Computed values

When Al0.5In0.5N (alloy, wurtzite, P63mc) is measured, the optical gap is 2.56 eV (film, sputtered on sapphire, degenerate n-type 10^20-10^21 cm-3, Burstein-Moss shifted). Within HSE06@PBE, AlInN2 (space group P4/mmm) is found to have a calculated bandgap energy of 2.39 eV.
Experiment gives GaP (F-43m) a formation enthalpy of -24 kcal/mol, or -0.52 eV/atom (298 K). Within PET-MAD-S 1.6 (machine-learned potential), gallium phosphide (GaP) (space group R-3m, rhombohedral) is found to have a heat of formation of -0.39 eV/atom.
The (11-20) face of ZnInAlO4 (space group R3m, rhombohedral) (4.9 Å thick) was studied in r2SCAN+D3(BJ), where its γ_surf equals 1.60 J/m².
Hf2Zr3AlN6 (space group C2, monoclinic) was studied in DFT-PBEsol, where its calculated bandgap energy equals 0.00 eV.